DFT results

At the r2SCAN level, Cs2RhF6 (I4/mmm) shows an electron mass (in the ab plane) of 12 m_e and an electron mass (along c) of 17 m_e.
At the r2SCAN level, TlCrGeS3 (P21/m) shows an electron mass (along c) of 0.43 m_e, an electron mass (along b) of 0.54 m_e and an electron mass (normal to the bc plane) of 2.1 m_e.